{"formula": "(100)-oriented Na₄GaI₅ surface", "sg": "C2/m, No. 12", "case": "6.6 Å thick film", "xc": "r²SCAN", "CBM depth below vacuum [eV]": 2.2}